AlB2 (P6/mmm, no. 191) (+2.4% uniaxial strain along [11-20], other dimensions held) was studied in HSE, where its DOS near EF (about ±0.2 eV) equals 0.107 states/eV per atom, its strain-induced change in total energy equals 8.467 meV atom⁻¹ and its uniaxial stress (tension positive) equals 12.98 GPa.
Within HSE, O4SnZr (I4_1md, no. 109) is found to have a computed lowest direct band-gap energy E_dir of 4.122 eV.
Within BEEF-vdW, HfVSe2Te2 (P-6m2) is found to have a DOS near EF (about ±0.2 eV) of 0.480 states/eV per atom, a spin polarization P close to the Fermi level of 30.45 %, an elastic modulus C11 of 1.51 GPa, an elastic modulus C12 of 86.57 GPa, an elastic modulus C13 of 7.09 GPa and an elastic modulus C33 of 20.71 GPa.
Within SCAN+rVV10, Mg4S3Te (Cm, no. 8) (remark: doubtful) is found to have a harmonic mean of the directional hole effective masses of 0.617 m_0.